First-principles data

We ran ωB97M-V//ωB97X-D3(BJ) on the gas-phase dissociation As(tBu)Cl2⁻ → AsCl2 + tBu⁻ (remark: not checked against measurements) and found that its dissociation energy at 0 K is 3.86 eV.
When the gas-phase dissociation SiMe3(NHMe)⁺ → SiMe2(NHMe) + CH3⁺ is calculated with ωB97M-V//ωB97X-D3(BJ) (remark: not checked against measurements), the dissociation energy at 0 K is 5.67 eV.
We ran ωB97M-V//ωB97X-D3(BJ) on the gas-phase dissociation TeO2F⁺ (rearranged) → TeOF + O⁺ (remark: not checked against measurements) and found that its dissociation energy at 0 K is 6.34 eV.
We ran ωB97M-V//ωB97X-D3(BJ) on the gas-phase dissociation TiCl3(StBu)⁻ → TiCl3⁻ + StBu (remark: not checked against measurements; far from the other functionals) and found that its dissociation energy at 0 K is 3.21 eV.
We ran ωB97M-V//ωB97X-D3(BJ) on the gas-phase dissociation FeCpEt(CO)⁺ → FeCpEt + CO⁺ (remark: not checked against measurements) and found that its dissociation energy at 0 K is 8.18 eV.
When the gas-phase dissociation tBuCl⁻ (in loosely held pieces) → CH3CClCH3 + CH3⁻ (parent molecule: tert-butyl chloride) is calculated with ωB97M-V//ωB97X-D3(BJ) (remark: not checked against measurements), the dissociation energy at 0 K is 3.93 eV.
We ran ωB97M-V//ωB97X-D3(BJ) on gas-phase cleavage of the parent ion ScI2⁺ into the fragment ion ScI⁺ and atomic I (remark: not checked against measurements; unsure, as CCSD(T) disagrees) and found that its dissociation energy at 0 K is 2.79 eV.
When the gas-phase dissociation nPrNH2⁺ → CH3CH2CHNH2 + H⁺ (parent molecule: propylamine) is calculated with ωB97M-V//ωB97X-D3(BJ) (remark: not checked against measurements), the dissociation energy at 0 K is 8.67 eV.
We ran ωB97M-V//ωB97X-D3(BJ) on the gas-phase dissociation CF3CO⁺ → CF2CO⁺ + F (parent molecule: trifluoroacetyl radical) (remark: not checked against measurements) and found that its dissociation energy at 0 K is 4.58 eV.
When loss of neutral CO from W(CO)2(N2)⁻ to form W(CO)(N2)⁻ in the gas phase is calculated with ωB97M-V//ωB97X-D3(BJ) (remark: not checked against measurements; spin-contaminated), the dissociation energy at 0 K is 2.56 eV.
When the gas-phase dissociation Sb(NMe2)3⁻ → Sb(NMe2)2 + NMe2⁻ is calculated with ωB97M-V//ωB97X-D3(BJ) (remark: not checked against measurements; the ion is at best metastable), the dissociation energy at 0 K is 1.57 eV.
When the gas-phase dissociation LaH2(OH)⁺ (rearranged) → LaH(OH)⁺ + H is calculated with ωB97M-V//ωB97X-D3(BJ) (remark: not checked against measurements), the dissociation energy at 0 K is 1.89 eV.
We ran ωB97M-V//ωB97X-D3(BJ) on the gas-phase dissociation SiH(NHtBu)⁺ → SiH⁺ + NHtBu (remark: not checked against measurements) and found that its dissociation energy at 0 K is 4.14 eV.
We ran ωB97M-V//ωB97X-D3(BJ) on the gas-phase dissociation CaI2⁻ → CaI⁻ + I (remark: not checked against measurements) and found that its dissociation energy at 0 K is 3.44 eV.
When the gas-phase dissociation TiF2Cl2⁺ → TiF2Cl⁺ + Cl is calculated with ωB97M-V//ωB97X-D3(BJ) (remark: not checked against measurements), the dissociation energy at 0 K is 1.57 eV.
When the gas-phase dissociation InMe2(OSiH3)⁺ → InMe2 + SiH3O⁺ (rearranged) is calculated with ωB97M-V//ωB97X-D3(BJ) (remark: not checked against measurements), the dissociation energy at 0 K is 1.62 eV.
When cleavage of free ZrCl3I⁺ into ZrCl2I and Cl with the charge retained on the Cl fragment is calculated with ωB97M-V//ωB97X-D3(BJ) (remark: not checked against measurements), the dissociation energy at 0 K is 8.04 eV.
We ran ωB97M-V//ωB97X-D3(BJ) on the dissociation of BCl2Br⁻ into BClBr⁻ and Cl in the gas phase (remark: not checked against measurements) and found that its dissociation energy at 0 K is 4.12 eV.
When the gas-phase dissociation MoCl(OH)⁺ → Mo(OH) + Cl⁺ is calculated with ωB97M-V//ωB97X-D3(BJ) (remark: not checked against measurements), the dissociation energy at 0 K is 9.35 eV.
When the gas-phase dissociation GeMe3(Me-amd)⁺ → GeMe2(Me-amd)⁺ + CH3 (Me-amd: N,N'-dimethylacetamidinato) is calculated with ωB97M-V//ωB97X-D3(BJ) (remark: not checked against measurements), the dissociation energy at 0 K is 0.50 eV.
We ran ωB97M-V//ωB97X-D3(BJ) on the gas-phase dissociation Mo(EtCp)2H⁺ → Mo(EtCp)2⁺ + H (remark: not checked against measurements; a ground state's spin is unsure) and found that its dissociation energy at 0 K is 2.48 eV.
When cleavage of free SF2Br⁺ into SF2 and Br with the charge retained on the Br fragment is calculated with ωB97M-V//ωB97X-D3(BJ) (remark: not checked against measurements), the dissociation energy at 0 K is 4.17 eV.
When the gas-phase dissociation GaMe2(NMe2)⁻ → GaMe2 + NMe2⁻ is calculated with ωB97M-V//ωB97X-D3(BJ) (remark: not checked against measurements; the ion is at best metastable), the dissociation energy at 0 K is 2.69 eV.
When cleavage of free IrF2⁺ into IrF and F with the charge retained on the F fragment is calculated with ωB97M-V//ωB97X-D3(BJ) (remark: not checked against measurements), the dissociation energy at 0 K is 11.64 eV.